Simulation summary

With N12, we obtain for monoclinic yttrium silver sulfide YAgS2 (P2/m, monoclinic) (remark: doubtful: it includes the strain energy of another functional's geometry) a formation energy of -1.22 eV per atom.
Calculations on hexagonal Co2Sn3 intermetallic (P6_3/mmc, hexagonal) with PBEsol yield a formation energy of -0.09 eV per atom.
Calculations on monoclinic Pt8Zn4SiGe3 (Cm, monoclinic) with MACE-MPA-0 (machine-learned potential) yield a formation energy of -0.50 eV per atom.
With PBEsol, we obtain for tetragonal Cs2RuF2I4 (I4/mmm, tetragonal) a formation energy of -1.36 eV per atom.
Calculations on Ba4Zn2PNAs2 (Pm) with r²SCAN yield a formation energy of -1.00 eV per atom.
Calculations on orthorhombic Zr2TiIr2In3 intermetallic (Amm2, orthorhombic) with MS-B86bl (remark: doubtful: it includes the strain energy of another functional's geometry) yield a formation energy of -0.62 eV per atom.
With MACE-MPA-0+D3(BJ) (machine-learned potential), we obtain for monoclinic Mo2S2SeTe (C2/m, monoclinic) a formation energy of -0.70 eV per atom.
With r²SCAN, we obtain for trigonal Ba2Rh intermetallic (P-3m1, trigonal) a formation energy of -0.19 eV per atom.
With MS-PBEl, we obtain for orthorhombic AgCu2AsS4 (Pmn2_1, orthorhombic) (remark: doubtful: it includes the strain energy of another functional's geometry) a formation energy of -0.07 eV per atom.
Calculations on K3InF4 (R3m) with SCAN (remark: doubtful: it includes the strain energy of another functional's geometry) yield a formation energy of -2.65 eV per atom.
Calculations on orthorhombic cesium copper cadmium sulfide CsCuCdS2 (Cmme, orthorhombic) with LDA yield a formation energy of -0.79 eV per atom.
Calculations on monoclinic Cs4CrSe2S2 (C2, monoclinic) with r²SCAN yield a formation energy of -1.21 eV per atom.
With PBEsol, we obtain for tetragonal sodium mercury selenide Na2HgSe2 (I4/mmm, tetragonal) a formation energy of -0.70 eV per atom.
With HSE06, we obtain for orthorhombic barium strontium titanium oxide Ba2SrTi2O7 (Cmmm, orthorhombic) a formation energy of -3.21 eV per atom.
With OFR2, we obtain for monoclinic Ca2Pd2Au3 intermetallic (C2/m, monoclinic) (remark: doubtful: it includes the strain energy of another functional's geometry) a formation energy of -0.63 eV per atom.
Calculations on tetragonal TiWCu intermetallic (P4/nmm, tetragonal) with r²SCAN+D3(BJ) yield a formation energy of -0.14 eV per atom.
Calculations on rhombohedral potassium rubidium platinum fluoride KRbPt2F12 (R-3m, rhombohedral) with PBEsol yield a formation energy of -1.76 eV per atom.
With LDA, we obtain for trigonal strontium gallium silicide SrGa2Si2 (P-3m1, trigonal) (remark: doubtful: it includes the strain energy of another functional's geometry) a formation energy of -0.28 eV per atom.
Calculations on Co3NiB4 (Cm) with LDA (remark: doubtful: it includes the strain energy of another functional's geometry) yield a formation energy of -0.49 eV per atom.
Calculations on orthorhombic yttrium nickel palladium arsenide Y2NiPdAs2 (Pmc2_1, orthorhombic) with PBEsol yield a formation energy of -1.15 eV per atom.
Calculations on hexagonal BaMgCu2 intermetallic (P6_3/mmc, hexagonal) with r²SCAN yield a formation energy of -0.03 eV per atom.
With HSE06, we obtain for triclinic barium iridium oxide BaIrO5 (P-1, triclinic) (remark: doubtful: it includes the strain energy of another functional's geometry) a formation energy of -0.93 eV per atom.
Calculations on tetragonal CrFe5Al4 intermetallic (P4/mmm, tetragonal) with PBEsol yield a formation energy of -0.29 eV per atom.
With r²SCAN+rVV10, we obtain for monoclinic vanadium iron cobalt boride VFeCo4B8 (C2/m, monoclinic) (remark: doubtful: it includes the strain energy of another functional's geometry) a formation energy of -0.35 eV per atom.